tetragonal Pt9Al2Sn (P4/mmm) by r²SCAN → intraband plasma frequency 2.89 eV, root-mean-square Fermi velocity 2.96 ×10⁵ m/s, interconnect figure of merit ρλ 19.0 ×10⁻¹⁶ Ω m², smallest intraband plasma frequency 2.11 eV, largest intraband plasma frequency 3.21 eV, resistivity × MFP along the best axis 15.9 ×10⁻¹⁶ Ω m²
hexagonal Y2FeCo3 (P63/mmc) by r²SCAN → colour parameter L* 79, a* value 3, color parameter b* 2, CIELAB chroma 3
Ag2PbF4 (I41/amd) by r²SCAN → energy above hull (E_hull) 32 meV per atom, energy of cohesion 3.45 eV/atom, density 7.43 g cm⁻³, formation energy with SOC -1.669 eV/atom
orthorhombic Ce2PaO6 (Immm) by r²SCAN → colour parameter L* 48, a* value 0.00, color parameter b* -5, CIELAB chroma 5